First-principles data

PBEsol predicts that O substituting for N (site 3 of 4) in WMoN2 (space group P3m1) (1 in 16) has a density of states N(E) averaged over approximately E<sub>F</sub> ± 0.4 eV of 0.378 states/eV per atom. PBEsol gives orthorhombic W<sub>2</sub>MoSi<sub>6</sub> (space group C222) a heat of formation of -0.44 eV per atom. LDA predicts that a sheet of monoclinic ordered MoS<sub>1.5</sub>Se<sub>0.5</sub> (space group C2/m) (2L) has a VBM depth below vacuum of 5.27 eV. HSE06@PBE predicts that CsRbZrF6 (space group P-3m1) has a calculated VBM–CBM gap of 9.53 eV. PBE gives AlB2-type VB<sub>2</sub>(11-20) (space group P6/mmm) (thickness t = 7.5 Å) a mean NN distance of 1.898 angstrom, a vertical distance between the film's topmost and bottommost nuclei of 6.037 angstrom and a shortest nearest-neighbor distance of 1.685 angstrom. PBE+D3(BJ) predicts that a sheet of rhombohedral BiSbSTe<sub>2</sub> (space group R3m) (1-layer) has an energy of cleavage of 0.45 J/m^2. PBE predicts that Al substituting for Zr in K2ZrWO6 (space group P4/mmm) (1 in 4) has a density of states N(E) averaged over approximately E<sub>F</sub> ± 0.4 eV of 0.123 states/eV per atom. PET-OMat-S (machine-learned potential) predicts that Co3Al2Fe (space group P-3m1) has a mean atomic volume of 11.6 Å³ per atom.